First-principles data

formula & symmetry & functional & result \\
\hline
GaAlN2 & P3m1 & HSE06@PBE & computed Eg^dir 4.213 eV \\
TiSiP2O & Cc, #9 & DFT-PBEsol & P-site bond length averaged over the 3 nearest neighbours 2.348 Å \\